Calculations on chalcopyrite MgSiAs2 (I-42d) with r2SCAN with spin-orbit coupling yield a conduction-band-edge spin splitting calculated with r²SCAN of 0.000 meV, a CBM k-linear spin-splitting strength (r2SCAN+SOC) of 0.01 eV Å, a Rashba character of the spin texture around the conduction band minimum in r²SCAN of 0.00 % and a valley splitting at the valence band maximum (r2SCAN) of 0.000 meV.